{"formula": "CuGeSiP3", "sg": "Cc", "xc": "r2SCAN meta-GGA", "ρ [g/cc]": 3.864, "average distance from each atom to its closest neighbor [Å]": 2.244, "lattice parameter a [Å]": 6.465, "unit-cell parameter b [Å]": 11.20, "c-axis length [Å]": 6.475, "interaxial angle β in the conventional cell [°]": 109.4}